Q: What does DFT (r2SCAN) give for a Ga atom (neighbours O at 1.81, 1.83 and 1.90 Å; nearest metal Ga at 3.06 Å; 2.05 Å from the defect) with the most spin in its sphere at an O vacancy holding one H (charge 0; as H on metal; the missing O was bonded to 3 Ga; nearest metals Ga at 1.6 Å, Ga at 2.1 Å, Ga at 2.1 Å, Zn at 3.4 Å and Ga at 3.5 Å) in amorphous ternary oxide containing gallium and zinc in a mole ratio of 2 to 1 (remark: a learned potential made the glass; this form is never the stable one in HSE06)?
A: The s-orbital spin population in the atom's PAW sphere is 0.056 electrons, the l = 1 projected spin population in the atom's PAW augmentation sphere is 0.074 electrons and the local d spin magnetization in the PAW sphere is 0.011 electrons.

Task: estimate the optB88-vdW on rev-vdW-DF2 geometries result for an ordered monolayer of the carboxylic acid C5H10O2 (R-COOH → RCOO* + ½ H2, R = butyl) on pristine Mo(110) (1-molecule cell, 3.58 molecules/nm²) (remark: not checked against measurements; a carboxylate has bent over, and binds through its carbon too).
Answer: per-molecule reaction energy ΔE_r (from the uncoated surface and gaseous reactant, ΔE_r < 0 favorable) -2.77 eV